Computed values

[rigid-ion Morse (force field)] MgO, biaxial ε∥ = -1.6%, (111) plane: strain energy Es = 5.460 meV per atom, mean in-plane stress σ∥ (positive = tensile) = -5.892 GPa